Calculated properties

At the PET-OMAD-S (machine-learned potential) level, Pb₂MgCaBa₂ in Pmc2₁ (1 + 1 superlattice) shows a shear modulus (Hill average) of 18.23 GPa, a Young's modulus (Hill average) of 44.16 GPa, a highest zone-centre vibration of the computed cell of 177.4 cm⁻¹, a Poisson's ratio (Hill average) of 0.211, a longitudinal speed of sound in a polycrystal of 2.890 km/s and a transverse speed of sound in a polycrystal of 1.749 km/s.
According to PBEsol+DMFT, Al₂Co₂Sc in I4/mmm has a largest lasting moment of a d shell in the paramagnet of 0.084 μB, a largest instantaneous moment of a d shell of 1.359 μB and a mass enhancement of the quasiparticles of 1.198.
According to DFT-PBEsol, Pt₂CoMnFe₄ in P6̄m2 (1 + 1 superlattice) (remark: doubtful) has a formation energy of 0.05 eV/atom.
According to DFT-PBEsol, Pd₄YCaSi₂P₂ in P4mm (1 + 1 superlattice) has a volume of 16.4 Å³/atom.
At the hybrid DFT (HSE06) level, Co₂RuFeSc₈ in P2₁2₁2 (2 + 2 superlattice) shows a computed band gap of 0.00 eV.
At the DFT-PBEsol level, MoPt2-type Pt₂W shows a volume of 15.0 Å³/atom.
At the AM05 level, AuCu₂Pt₂Ba in Cccm (remark: doubtful: it includes the strain energy of another functional's geometry) shows a formation energy of -0.27 eV/atom.
At the hybrid DFT (HSE06) level, AuBaAs in P6₃/mmc shows a computed band gap of 0.00 eV.